Computed values

| Crystal | Symmetry | Functional | Remark | Maximum zone-center phonon frequency (no LO-TO splitting) [1/cm] |
|---|---|---|---|---|
| PdIrGeSi | #6 | SevenNet-0 (machine-learned potential) | without LO-TO splitting | 350 |